Computed values

Compound; Functional; Relative surface area of the dominant facets [%]
AgZn (B2) for Zn richness = 0.32; PBE surface energies in the Wulff construction; 63.7